* NbW intermetallic (Cmme): DFT-PBEsol average DOS within approximately ±0.2 eV of the Fermi level 0.644 states/eV per atom
* ordered Hf0.75Zr0.25O2 (P1), neutral H(i), pure-element reservoirs, 36-atom supercell: MACE-MPA-0+D3(BJ) (machine-learned potential) defect formation energy 0.1 eV
* WMo3S3Te5 (P1), F substituting for S (site 3 of 3), 1 in 6: rVV10 (remark: doubtful: it relaxed to a cell whose proportions differ from the given one's by over 8%) net spin magnetic moment per cell 1 Bohr magnetons, max. atomic spin moment m_s 0.564 Bohr magnetons
* gallium aluminum arsenide (Ga2AlAs3) (P3m1), (11-20) slab, 4.0 Å thick: DFT (r2SCAN) electron affinity χ 3.6 eV
* ordered ZrSi0.5Ge0.5O4 (I-4), neutral Vac(Zr) (site 2 of 2), 24-site supercell: DFT (LDA) net spin magnetic moment per cell 4 Bohr magnetons, max. atomic spin moment m_s 0.724 Bohr magnetons
* tin vanadium oxide (Sn3V2O8) (C2): rev-vdW-DF2 directionally averaged hole effective mass (harmonic mean) 1.136 m_e
* CsCl-type KI (110) surface, 12.3 Å thick: PBE+SOC ionization energy 4.6 eV; vs observed: KI (Fm-3m): ionisation energy = 7 eV (approximate intrinsic photoelectric threshold, photoemission threshold)
* AlBN2 (11-20) surface (R3m), 5.7 Å thick: DFT-PBE ionization energy 5.3 eV